Relaxed structures from a DFT study of these cases:
- an O vacancy with added H near the interface of Al-doped HfO2/SiO2 on Si(001)
- an O vacancy near the interface of Al-doped HfO2/SiO2 on Si(001)

They can include metastable forms and reference structures, such as a clean host or a free molecule. Learned potentials proposed many of the starting structures, and made any amorphous part.

A periodic cell (Al4H5Hf30O130Si122, charge -1), relaxed in r2SCAN:
291
Lattice="10.8885 0 0 0 10.8885 0 1.0586 -0.7859 38.2747" pbc="T T T"
O 2.99 2.794 0.154
Si 9.414 9.186 0.281
Si 1.973 1.545 0.395
Si 9.969 4.239 0.461
Si 1.239 6.498 0.514
Si 7.262 6.91 0.547
Si 6.471 0.757 0.551
Si 4.824 9.923 0.632
Si 4.123 3.842 0.657
Si 0.242 2.599 1.668
Si 0.119 8.125 1.735
Si 8.331 10.766 1.69
Si 5.659 2.571 1.848
Si 2.891 5.425 1.83
Si 8.425 5.355 1.837
Si 5.702 8.116 1.822
Si 3.009 10.841 1.782
Si 9.732 1.262 3.028
Si 1.557 3.974 3.139
Si 7.038 3.979 3.136
Si 4.29 6.773 3.142
Si 1.57 9.461 3.055
Si 9.732 6.757 3.198
Si 7.072 9.425 3.205
Si 4.279 1.288 3.252
Si 0.214 -0.07 4.433
Si 5.676 -0.091 4.538
Si 8.413 2.627 4.468
Si 0.219 5.36 4.501
Si 5.662 5.371 4.471
Si 2.918 8.124 4.482
Si 2.913 2.664 4.551
Si 8.389 8.08 4.579
Si 1.585 6.732 5.845
Si 1.547 1.28 5.864
Si 7.043 1.294 5.856
Si 4.307 4.029 5.857
Si 9.74 4.004 5.861
Si 7.002 6.714 5.89
Si 4.284 9.453 5.88
Si 9.773 9.468 5.855
Si 2.924 -0.066 7.235
Si 8.4 -0.067 7.204
Si 0.207 2.65 7.232
Si 5.668 2.658 7.206
Si 2.955 5.389 7.208
Si 8.378 5.357 7.239
Si 0.222 8.09 7.209
Si 5.641 8.087 7.241
Si 4.307 1.306 8.585
Si 9.735 1.281 8.585
Si 1.599 4.026 8.564
Si 7.011 4.001 8.594
Si 4.286 6.728 8.603
Si 9.746 6.745 8.592
Si 1.558 9.446 8.582
Si 7.029 9.474 8.566
Si 5.686 -0.051 9.944
Si 11.078 -0.09 9.943
Si 8.366 2.624 9.937
Si 2.941 2.668 9.946
Si 11.143 5.388 9.933
Si 2.918 8.099 9.938
Si 8.374 8.125 9.945
Si 5.656 5.37 9.95
Si 9.769 3.985 11.223
Si 1.568 1.269 11.266
Si 4.308 4.016 11.329
Si 1.583 6.763 11.344
Si 6.999 6.769 11.288
Si 4.294 9.464 11.253
Si 7.041 1.286 11.364
Si 9.708 9.482 11.356
Si 8.441 5.389 12.521
Si 2.96 -0.062 12.611
Si 11.067 2.595 12.61
Si 5.677 2.663 12.702
Si 2.979 5.41 12.689
Si 5.595 8.12 12.657
Si 11.089 8.133 12.7
Si 8.361 -0.073 12.798
Si 1.568 3.988 13.879
Si 7.079 4.115 13.925
Si 4.306 1.271 14.026
Si 9.707 6.731 13.986
Si 1.605 9.497 14.016
Si 4.307 6.754 14.135
Si 6.915 9.442 14.104
Si 9.751 1.308 14.151
Si 2.767 2.529 15.245
Si 10.919 5.124 15.199
Si 6.233 5.88 15.223
Si 7.891 7.615 15.181
Si 8.607 3.032 15.316
Si 0.615 0.248 15.378
Si 3.052 8.299 15.436
Si 5.278 10.543 15.462
O 9.787 4.082 15.744
O 1.664 1.433 15.774
O 4.171 9.405 15.885
H 3.385 3.203 16.412
O 0.864 5.618 16.494
H 8.241 7.941 16.58
O 7.843 2.679 16.71
O 6.112 5.363 16.768
O 2.313 7.75 16.793
O 11.221 10.444 16.828
O 5.714 0.342 16.856
Si 1.207 6.804 17.529
O 10.718 7.594 17.831
O 9.797 1.457 17.855
Si 8.364 2.136 18.148
Si 10.553 0.08 18.205
O 4.001 5.126 18.221
Si 5.551 5.556 18.264
Si 6.036 0.143 18.451
O 9.528 9.802 18.644
O 7.329 1.073 18.708
O 6.462 9.496 18.659
O 5.698 7.074 18.763
O 1.739 6.158 18.905
O 8.25 7.584 18.933
Si 9.73 8.222 18.948
O 8.537 3.28 19.273
O 6.321 4.594 19.29
O 0.688 0.364 19.43
O 4.855 0.597 19.421
Si 2.944 5.206 19.45
Si 6.767 8.106 19.396
O 2.468 3.718 19.848
Si 7.523 4.103 20.228
O 10.39 8.044 20.402
H 2.952 1.583 20.465
O 3.654 5.906 20.726
O 8.415 5.352 20.791
O 9.491 0.92 20.899
Si 11.127 0.694 20.965
O 6.676 8.189 21
O 6.756 0.255 21.292
Si 2.341 2.86 21.265
Hf 4.725 0.871 21.407
O 0.892 2.067 21.528
O 6.852 3.265 21.453
Si 8.236 0.474 21.803
O 11.451 10.302 21.912
O 1.877 7.867 22.147
O 1.957 4.3 22.209
Si 8.987 5.767 22.235
Hf 10.825 8.447 22.243
O 3.788 10.265 22.174
O 3.537 2.418 22.37
O 10.575 5.695 22.503
Hf 2.974 6.301 22.515
Al 7.477 8.554 22.462
O 8.734 9.887 22.495
O 8.802 7.362 22.635
O 8.192 1.387 23.171
O 8.149 4.825 23.273
O 5.493 1.42 23.405
Hf 6.832 2.925 23.437
Al 0.745 4.607 23.465
O 4.161 7.603 23.466
Hf 2.851 9.34 23.596
O 6.842 8.925 24.054
O 1.857 5.815 24.247
O 0.76 8.747 24.226
Hf 3.811 2.085 24.446
O 5.139 3.759 24.422
O 10.411 3.825 24.516
Hf 8.57 -0.244 24.624
O 2.585 0.357 24.607
O 10.314 0.645 24.664
O 2.12 3.255 24.833
Hf 5.507 7.9 25.231
Hf 8.704 5.095 25.254
O 6.917 6.155 25.302
Hf 11.234 2.163 25.432
O 7.586 3.37 25.374
O 3.919 9.26 25.39
O 7.565 0.805 25.836
O 4.285 6.249 25.849
O 10.19 6.285 25.752
Hf 11.014 8.137 26.021
O 9.277 9.286 25.975
Hf 2.451 5.136 26.069
Hf 5.667 4.724 26.175
O 4.324 1.393 26.384
Hf 2.955 -0.18 26.659
O 1.515 1.401 26.883
O 3.874 3.989 26.966
O 1.497 6.741 27.022
O 6.305 8.491 27.018
O 10.045 2.256 27.134
O 0.931 4.231 27.149
O 1.438 9.294 27.107
Hf 8.049 2.206 27.155
O 8.651 4.666 27.355
O 6.262 3.212 27.582
O 9.939 7.646 27.843
O 6.117 5.849 27.919
Hf 10.401 5.642 27.986
Hf 8.654 9.236 27.978
O 3.844 9.052 28.207
O 7.927 0.329 28.309
Hf 4.394 2.386 28.287
Hf 0.95 2.57 28.505
O 3.086 0.741 28.579
Hf 2.047 7.955 28.634
Hf 5.603 7.67 28.724
O 3.611 6.601 29.02
O 10.166 9.957 29.036
O 2.719 3.306 29.208
Hf 7.095 4.679 29.195
O 7.618 8.24 29.346
O 7.955 2.793 29.434
O 5.416 0.899 29.473
O 10.796 4.059 29.479
O 11.637 6.571 29.604
O 5.206 3.877 29.825
O 8.908 5.746 29.779
Hf 3.855 -0.573 29.891
Hf 7.39 1.035 30.057
O 1.86 9.449 30.106
Hf 3.577 4.987 30.19
O 11.679 1.469 30.284
O 6.447 6.3 30.469
O 5.049 8.671 30.482
Hf 10.929 -0.457 30.718
Al 8.076 7.081 30.735
Hf 10.912 5.334 31.024
O 8.903 0.164 31.13
O 1.951 4.842 31.457
O 3.803 -0.072 31.789
O 6.553 0.305 31.828
O 4.036 6.108 31.8
Al 1.207 2.168 31.888
O 9.465 6.604 32.048
O 7.483 8.241 32.003
Hf 5.429 7.597 32.238
O 10.087 9.155 32.237
O 10.871 3.434 32.356
O 0.932 7.069 32.543
O 11.465 0.631 32.629
O 2.737 2.46 32.647
Si 5.138 -0.007 32.652
Hf 7.969 10.015 32.734
Si 10.373 7.69 32.902
O 7.273 3.434 33.137
Hf 2.542 6.005 33.228
O 6.271 6.044 33.225
O 5.649 9.461 33.239
O 3.514 7.979 33.35
O 5.098 1.359 33.5
O 4.682 3.908 33.528
O 9.155 1.397 33.599
Si 3.93 2.472 33.712
Si 6.182 4.545 33.74
Si 10.69 0.919 34.026
Si 10.951 3.701 34.017
Si 8.293 2.707 34.196
O 1.056 4.907 34.213
O 10.106 7.965 34.503
O 11.404 2.238 34.649
O 9.415 3.837 34.559
O 3.466 -0.458 34.673
O 7.607 -0.483 34.679
Si 3.21 8.837 34.702
O 10.672 -0.362 34.991
O 3.473 5.836 34.996
O 1.632 8.606 35.001
O 3.501 2.106 35.252
O 6.598 4.565 35.294
O 7.484 2.044 35.421
Si 11.019 8.989 35.428
Si 7.072 0.515 35.83
Si 3.877 0.626 35.838
O 4.055 8.202 35.926
O 5.465 0.456 36.16
Si 3.907 6.625 36.31
Si 6.372 4.939 36.818
O 5.302 6.133 36.962
O 10.859 8.885 37.028
O 2.912 0.243 37.106
O 7.846 0.227 37.231
H 10.37 2.904 37.522
O 7.758 5.418 37.471
O 2.804 6.517 37.48
H 5.601 8.819 37.493
O 5.864 3.617 37.575
O 1.256 4.566 38.253
O 9.386 7.225 38.266

A periodic cell (Al4H5Hf30O130Si122, charge -1), relaxed in r2SCAN:
291
Lattice="10.8885 0 0 0 10.8885 0 1.0586 -0.7859 38.2747" pbc="T T T"
O 2.96 2.775 0.129
Si 9.383 9.175 0.276
Si 1.94 1.531 0.385
Si 9.936 4.229 0.444
Si 6.444 0.748 0.549
Si 1.204 6.482 0.502
Si 7.24 6.901 0.542
Si 4.086 3.829 0.64
Si 4.798 9.915 0.62
Si 0.206 2.586 1.649
Si 0.084 8.108 1.724
Si 8.297 10.751 1.684
Si 5.622 2.562 1.836
Si 8.396 5.341 1.827
Si 2.853 5.407 1.816
Si 5.67 8.103 1.807
Si 2.975 10.824 1.766
Si 9.698 1.249 3.012
Si 1.536 9.444 3.041
Si 1.519 3.955 3.126
Si 7.004 3.965 3.122
Si 4.255 6.756 3.124
Si 4.242 1.273 3.238
Si 9.699 6.741 3.191
Si 7.036 9.408 3.196
Si 0.174 -0.087 4.413
Si 2.871 2.642 4.537
Si 8.375 2.607 4.452
Si 0.182 5.339 4.49
Si 5.622 5.353 4.455
Si 2.881 8.103 4.466
Si 5.637 10.778 4.525
Si 8.35 8.06 4.568
Si 1.501 1.256 5.848
Si 7.005 1.273 5.841
Si 4.266 4.01 5.838
Si 9.7 3.981 5.846
Si 1.549 6.711 5.83
Si 9.733 9.453 5.836
Si 6.959 6.692 5.876
Si 4.244 9.431 5.866
Si 2.875 -0.093 7.215
Si 8.356 -0.093 7.192
Si 5.624 2.636 7.184
Si 11.049 2.623 7.218
Si 8.333 5.332 7.221
Si 2.914 5.364 7.195
Si 5.596 8.06 7.228
Si 11.07 8.072 7.184
Si 1.556 3.995 8.545
Si 4.257 1.282 8.553
Si 9.684 1.256 8.575
Si 6.961 3.979 8.577
Si 4.243 6.701 8.595
Si 9.702 6.729 8.558
Si 1.516 9.415 8.57
Si 6.983 9.445 8.554
Si 5.616 -0.082 9.913
Si 11.034 -0.119 9.924
Si 2.905 2.639 9.926
Si 8.302 2.596 9.922
Si 5.61 5.341 9.946
Si 11.095 5.372 9.889
Si 2.871 8.064 9.933
Si 8.329 8.087 9.927
Si 1.536 1.236 11.239
Si 9.712 3.985 11.167
Si 4.245 9.435 11.248
Si 6.947 1.259 11.334
Si 4.262 3.984 11.327
Si 1.536 6.711 11.326
Si 6.956 6.734 11.286
Si 9.663 9.446 11.329
Si 11.026 2.605 12.516
Si 8.385 5.339 12.523
Si 2.9 -0.107 12.614
Si 8.275 -0.104 12.724
Si 5.604 2.626 12.723
Si 2.934 5.367 12.695
Si 5.558 8.096 12.653
Si 11.045 8.084 12.666
Si 1.511 3.931 13.869
Si 9.668 1.327 13.96
Si 7.032 4.06 13.952
Si 9.659 6.7 13.962
Si 1.53 9.444 14
Si 4.218 1.232 14.056
Si 4.271 6.728 14.129
Si 6.88 9.424 14.101
Si 11.222 0.153 15.238
Si 10.874 5.098 15.168
Si 6.208 5.855 15.215
Si 7.862 7.595 15.178
Si 2.577 2.386 15.269
Si 8.602 2.96 15.305
Si 3.019 8.283 15.425
Si 5.248 10.525 15.473
O 1.445 1.284 15.706
O 9.748 4.055 15.713
O 4.143 9.381 15.886
H 3.132 3.021 16.491
O 0.82 5.601 16.462
O 10.509 10.407 16.518
H 8.217 7.888 16.585
O 7.987 2.488 16.73
O 6.134 5.326 16.767
O 2.328 7.691 16.789
O 5.714 0.308 16.876
Si 1.209 6.755 17.511
H 1.517 10.505 17.775
O 10.757 7.555 17.895
O 10.107 1.471 17.952
Si 11.036 0.071 18.127
Si 8.608 1.956 18.147
O 4.09 5.086 18.292
Si 5.651 5.495 18.287
Si 6.115 0.16 18.449
O 7.57 0.827 18.647
O 5.884 6.986 18.823
O 6.243 9.484 18.81
O 1.764 6.058 18.861
O 8.354 7.876 18.983
O 10.069 9.882 18.952
Si 9.914 8.3 19.055
O 8.595 3.13 19.283
O 6.403 4.486 19.281
O 5.023 0.829 19.448
Si 2.985 5.186 19.455
Si 6.823 8.135 19.457
O 0.904 0.748 19.574
O 2.499 3.68 19.9
Si 7.608 3.989 20.206
O 10.479 7.877 20.52
O 8.478 5.257 20.793
O 3.615 5.928 20.753
Si 11.202 0.852 21.021
O 9.566 1.044 21.047
O 6.74 8.141 21.072
O 6.895 0.149 21.34
Hf 4.96 0.784 21.424
Si 2.278 3.091 21.389
O 6.919 3.169 21.455
O 0.939 2.215 21.713
Si 8.352 0.456 21.881
O 0.639 10.419 21.947
O 3.535 2.244 21.985
O 3.904 10.223 22.147
Si 9.062 5.677 22.236
O 1.918 7.96 22.198
O 2.1 4.403 22.343
Hf 10.851 8.606 22.266
Hf 2.985 6.382 22.547
Al 7.593 8.49 22.5
O 8.864 9.844 22.524
O 10.614 5.453 22.553
O 8.892 7.273 22.69
O 8.149 1.331 23.259
O 8.147 4.778 23.28
O 5.463 1.452 23.4
Hf 6.858 2.954 23.442
O 4.215 7.634 23.485
Al 0.821 4.53 23.625
Hf 2.897 9.392 23.572
O 6.943 8.958 24.079
O 1.869 5.862 24.314
O 0.777 8.776 24.256
Hf 3.798 2.096 24.43
O 5.112 3.786 24.364
O 2.576 0.387 24.567
O 10.386 3.804 24.639
Hf 8.476 -0.287 24.699
O 10.262 0.573 24.701
O 2.036 3.247 24.705
Hf 5.534 7.913 25.231
Hf 8.727 5.1 25.255
O 6.92 6.172 25.282
Hf 11.208 2.086 25.42
O 7.546 3.401 25.397
O 3.955 9.311 25.378
O 10.177 6.316 25.817
O 7.531 0.821 25.903
O 4.311 6.293 25.872
Hf 11.024 8.174 26.034
O 9.26 9.28 26.037
Hf 2.474 5.24 26.127
Hf 5.681 4.729 26.151
O 4.304 1.453 26.302
Hf 2.96 -0.172 26.648
O 1.54 1.443 26.87
O 3.877 4 26.919
O 1.536 6.825 27.019
O 6.283 8.51 27.016
O 1.438 9.356 27.113
Hf 8.057 2.24 27.191
O 10.061 2.26 27.151
O 0.962 4.309 27.198
O 8.653 4.663 27.358
O 6.254 3.233 27.585
O 6.121 5.862 27.899
O 10.014 7.696 27.914
Hf 10.384 5.673 28.009
Hf 8.707 9.277 28.041
O 3.838 9.066 28.207
O 7.948 0.359 28.35
Hf 4.394 2.424 28.278
O 3.14 0.745 28.53
Hf 0.931 2.615 28.496
Hf 5.596 7.683 28.714
Hf 2.04 7.999 28.659
O 3.606 6.618 29.006
O 10.215 10.029 29.05
O 2.727 3.321 29.186
Hf 7.083 4.707 29.195
O 7.625 8.258 29.346
O 7.952 2.826 29.435
O 5.426 0.942 29.479
O 10.777 4.071 29.496
O 11.675 6.559 29.618
O 5.19 3.906 29.813
O 8.905 5.775 29.767
Hf 3.884 -0.545 29.888
Hf 7.396 1.071 30.086
O 1.877 9.491 30.122
Hf 3.557 5.01 30.188
O 11.707 1.512 30.288
O 6.445 6.319 30.458
O 5.054 8.692 30.472
Hf 10.957 -0.41 30.749
Al 8.073 7.101 30.738
Hf 10.915 5.346 31.043
O 8.913 0.191 31.145
O 1.951 4.824 31.469
O 3.81 -0.05 31.784
O 6.554 0.31 31.836
O 4.022 6.134 31.787
Al 1.207 2.214 31.897
O 9.46 6.623 32.04
O 7.479 8.258 32.005
Hf 5.42 7.617 32.242
O 10.101 9.171 32.228
O 10.855 3.463 32.37
O 0.926 7.064 32.536
O 11.459 0.673 32.636
Si 5.136 0.007 32.664
O 2.736 2.472 32.657
Hf 7.976 10.03 32.743
Si 10.374 7.705 32.897
O 7.266 3.45 33.135
Hf 2.543 6.01 33.237
O 6.26 6.058 33.21
O 5.638 9.47 33.243
O 3.504 7.988 33.35
O 5.101 1.379 33.5
O 4.672 3.925 33.521
O 9.148 1.421 33.608
Si 3.928 2.486 33.72
Si 6.172 4.561 33.738
Si 10.681 0.946 34.038
Si 10.935 3.726 34.036
Si 8.278 2.726 34.206
O 1.043 4.93 34.222
O 10.093 7.982 34.492
O 9.398 3.859 34.572
O 7.597 -0.465 34.673
O 3.462 -0.447 34.66
O 11.393 2.264 34.663
Si 3.196 8.849 34.702
O 10.661 -0.347 34.985
O 3.474 5.844 34.992
O 1.614 8.623 34.986
O 3.496 2.114 35.255
O 6.582 4.582 35.288
O 7.465 2.057 35.422
Si 11.003 9.002 35.428
Si 7.058 0.526 35.835
Si 3.862 0.63 35.841
O 4.029 8.209 35.929
O 5.451 0.458 36.153
Si 3.89 6.631 36.317
Si 6.347 4.937 36.82
O 5.288 6.143 36.961
O 10.837 8.886 37.022
O 2.884 0.231 37.088
O 7.831 0.228 37.228
H 10.333 2.897 37.504
O 7.736 5.394 37.471
O 2.776 6.507 37.469
H 5.589 8.818 37.476
O 5.815 3.611 37.55
O 1.222 4.555 38.226
O 9.356 7.216 38.24

A periodic cell (Al4H5Hf30O130Si122, charge -1), relaxed in r2SCAN:
291
Lattice="10.8885 0 0 0 10.8885 0 1.0586 -0.7859 38.2747" pbc="T T T"
O 2.97 2.795 0.149
Si 9.39 9.192 0.273
Si 1.951 1.547 0.39
Si 6.449 0.76 0.546
Si 9.948 4.238 0.455
Si 1.216 6.499 0.508
Si 7.243 6.912 0.541
Si 4.805 9.924 0.626
Si 4.1 3.845 0.652
Si 0.22 2.599 1.664
Si 0.095 8.126 1.727
Si 8.307 10.767 1.685
Si 5.635 2.573 1.844
Si 2.867 5.425 1.826
Si 8.403 5.354 1.83
Si 5.681 8.116 1.816
Si 2.987 10.84 1.774
Si 9.711 1.259 3.023
Si 1.549 9.458 3.048
Si 1.535 3.971 3.136
Si 7.018 3.977 3.13
Si 4.269 6.77 3.137
Si 4.256 1.285 3.246
Si 9.711 6.755 3.192
Si 7.051 9.423 3.202
Si 0.192 -0.075 4.427
Si 8.391 2.622 4.463
Si 2.89 2.658 4.547
Si 0.196 5.356 4.497
Si 5.64 5.367 4.467
Si 2.896 8.119 4.477
Si 5.653 10.793 4.534
Si 8.367 8.075 4.574
Si 1.564 6.725 5.841
Si 9.752 9.461 5.85
Si 1.525 1.272 5.86
Si 7.021 1.287 5.851
Si 4.286 4.022 5.852
Si 9.719 3.997 5.857
Si 6.98 6.707 5.886
Si 4.262 9.446 5.877
Si 2.9 -0.076 7.232
Si 8.378 -0.076 7.2
Si 5.645 2.65 7.202
Si 11.072 2.64 7.228
Si 8.356 5.349 7.235
Si 2.933 5.38 7.204
Si 0.2 8.081 7.204
Si 5.619 8.078 7.237
Si 4.284 1.295 8.58
Si 9.712 1.271 8.583
Si 1.578 4.012 8.559
Si 6.988 3.992 8.591
Si 4.266 6.716 8.601
Si 9.725 6.735 8.587
Si 1.537 9.433 8.581
Si 7.008 9.464 8.561
Si 5.662 -0.064 9.939
Si 11.056 -0.104 9.94
Si 8.341 2.612 9.934
Si 2.919 2.653 9.944
Si 11.122 5.375 9.925
Si 2.897 8.083 9.937
Si 8.351 8.112 9.941
Si 5.633 5.357 9.951
Si 9.747 3.975 11.214
Si 1.548 1.251 11.264
Si 4.285 3.999 11.33
Si 1.566 6.739 11.341
Si 6.978 6.756 11.289
Si 4.276 9.448 11.252
Si 7.011 1.275 11.361
Si 9.685 9.466 11.352
Si 8.42 5.374 12.52
Si 2.941 -0.085 12.61
Si 11.042 2.582 12.598
Si 5.649 2.647 12.71
Si 2.959 5.387 12.697
Si 5.574 8.104 12.662
Si 11.07 8.111 12.687
Si 8.331 -0.086 12.787
Si 1.544 3.958 13.882
Si 7.056 4.103 13.926
Si 4.275 1.25 14.037
Si 9.694 6.715 13.982
Si 1.586 9.464 14.005
Si 9.72 1.298 14.127
Si 4.29 6.732 14.144
Si 6.894 9.431 14.107
Si 10.9 5.104 15.196
Si 6.233 5.878 15.226
Si 7.887 7.611 15.179
Si 0.558 0.205 15.342
Si 2.713 2.481 15.26
Si 8.583 3.016 15.312
Si 3.024 8.266 15.447
Si 5.247 10.518 15.47
O 9.764 4.066 15.738
O 1.614 1.375 15.777
O 4.142 9.377 15.888
H 3.318 3.15 16.436
O 0.848 5.586 16.494
H 8.239 7.927 16.581
O 7.824 2.669 16.71
O 11.095 10.351 16.74
O 6.159 5.386 16.782
O 2.309 7.702 16.812
O 5.67 0.305 16.877
Si 1.216 6.741 17.554
O 9.769 1.393 17.799
O 10.74 7.523 17.91
Si 8.37 2.104 18.133
Si 10.501 0.001 18.159
O 4.086 5.058 18.253
Si 5.62 5.55 18.288
Si 6.031 0.123 18.459
O 9.468 9.735 18.612
O 7.31 1.067 18.699
O 6.456 9.481 18.705
O 5.701 7.066 18.809
O 1.783 6.039 18.894
O 8.255 7.53 18.978
Si 9.734 8.185 18.993
O 0.722 0.23 19.28
O 8.592 3.227 19.268
O 6.433 4.618 19.305
Si 6.787 8.088 19.435
O 4.874 0.589 19.474
Si 3.02 5.149 19.462
O 2.6 3.625 19.879
Si 7.618 4.077 20.235
O 10.4 8.069 20.452
O 3.675 5.881 20.748
H 2.295 0.553 20.807
O 8.551 5.286 20.815
Si 0.755 0.631 20.894
O 9.789 0.8 20.924
O 6.721 8.181 21.041
O 6.974 0.226 21.298
Si 2.285 3.037 21.363
Hf 4.962 0.715 21.454
O 0.884 2.225 21.463
O 6.918 3.245 21.452
Si 8.502 0.453 21.775
O 0.735 10.276 22.032
O 3.554 2.254 22.07
O 1.928 7.846 22.2
O 2.053 4.381 22.276
Si 9.083 5.695 22.277
Hf 10.863 8.512 22.29
O 4.064 10.109 22.257
Al 7.583 8.521 22.476
O 8.871 9.831 22.532
O 10.64 5.539 22.627
Hf 3.03 6.303 22.553
O 8.87 7.29 22.672
O 8.281 1.378 23.152
O 8.166 4.783 23.288
O 5.517 1.429 23.393
Hf 6.905 2.914 23.426
O 4.231 7.562 23.515
Al 0.842 4.483 23.629
Hf 2.89 9.334 23.575
O 6.923 8.962 24.057
O 1.948 5.758 24.341
O 0.775 8.693 24.274
Hf 3.797 2.086 24.373
O 5.115 3.768 24.355
Hf 8.495 -0.265 24.623
O 2.605 0.331 24.552
O 1.976 3.108 24.555
O 10.373 3.798 24.637
O 10.302 0.52 24.695
Hf 5.557 7.919 25.232
Hf 8.739 5.109 25.259
O 6.918 6.177 25.281
Hf 11.201 2.067 25.39
O 7.538 3.423 25.39
O 3.94 9.261 25.394
O 7.544 0.869 25.815
O 10.193 6.326 25.803
O 4.332 6.325 25.936
O 9.211 9.297 26.003
Hf 5.683 4.715 26.131
Hf 10.974 8.214 26.059
Hf 2.501 5.334 26.198
O 4.295 1.443 26.289
Hf 2.96 -0.173 26.617
O 1.542 1.46 26.844
O 3.863 3.995 26.888
O 6.339 8.527 27.037
O 10.054 2.262 27.144
O 1.488 6.864 27.051
O 1.42 9.373 27.132
Hf 8.049 2.241 27.158
O 0.971 4.326 27.178
O 8.655 4.667 27.352
O 6.244 3.229 27.573
O 6.122 5.857 27.9
O 9.899 7.681 27.883
Hf 10.373 5.688 27.998
Hf 8.598 9.257 27.994
Hf 4.373 2.415 28.244
O 3.841 9.052 28.211
O 7.899 0.364 28.302
O 3.124 0.738 28.513
Hf 0.914 2.629 28.461
Hf 5.586 7.672 28.714
Hf 2.034 8.023 28.676
O 3.574 6.59 28.992
O 10.133 9.994 29.033
O 2.72 3.322 29.172
Hf 7.071 4.699 29.196
O 7.947 2.821 29.425
O 7.579 8.262 29.371
O 5.404 0.939 29.467
O 10.776 4.094 29.477
O 11.623 6.609 29.618
O 5.187 3.893 29.81
O 8.883 5.769 29.78
Hf 3.875 -0.536 29.876
Hf 7.375 1.069 30.055
O 1.854 9.513 30.112
Hf 3.555 4.994 30.19
O 11.672 1.516 30.255
O 6.419 6.313 30.465
O 5.021 8.679 30.475
Hf 10.909 -0.407 30.702
Al 8.05 7.098 30.743
Hf 10.891 5.362 31.026
O 8.883 0.2 31.13
O 1.93 4.846 31.453
O 3.79 -0.043 31.773
O 6.533 0.319 31.819
O 4.007 6.132 31.791
Al 1.188 2.208 31.866
O 9.443 6.631 32.045
O 7.458 8.258 32.012
Hf 5.401 7.619 32.239
O 10.07 9.183 32.222
O 10.843 3.462 32.351
O 0.912 7.087 32.536
Si 5.118 0.014 32.647
O 11.441 0.672 32.61
O 2.715 2.48 32.639
Hf 7.954 10.037 32.728
Si 10.355 7.72 32.891
O 7.25 3.451 33.133
Hf 2.521 6.02 33.226
O 6.245 6.06 33.217
O 5.619 9.481 33.237
O 3.49 7.994 33.349
O 5.078 1.379 33.495
O 4.657 3.926 33.519
O 9.135 1.419 33.596
Si 3.906 2.489 33.705
Si 6.157 4.561 33.735
Si 10.673 0.946 34.014
Si 10.926 3.724 34.013
Si 8.27 2.726 34.194
O 1.03 4.93 34.209
O 10.083 7.994 34.491
O 11.383 2.263 34.643
O 9.39 3.858 34.557
O 7.586 -0.464 34.67
O 3.444 -0.442 34.667
Si 3.188 8.852 34.702
O 10.662 -0.338 34.976
O 3.454 5.85 34.99
O 1.609 8.62 35
O 3.478 2.121 35.245
O 6.571 4.579 35.288
O 7.462 2.061 35.418
Si 10.997 9.012 35.421
Si 7.05 0.531 35.826
Si 3.854 0.641 35.832
O 4.031 8.214 35.925
O 5.443 0.47 36.152
Si 3.885 6.636 36.308
Si 6.347 4.947 36.815
O 5.279 6.144 36.959
O 10.828 8.903 37.02
O 2.889 0.252 37.097
O 7.822 0.235 37.225
H 10.349 2.903 37.516
O 7.735 5.421 37.466
O 2.78 6.52 37.474
H 5.587 8.82 37.486
O 5.836 3.624 37.568
O 1.236 4.565 38.246
O 9.366 7.227 38.255
